{"formula": "TaCo6Si6", "sg": "P6/mmm", "xc": "r2SCAN+rVV10", "density of electronic states g(E) within roughly 0.4 eV on either side of the Fermi level [states/eV per atom]": 0.495}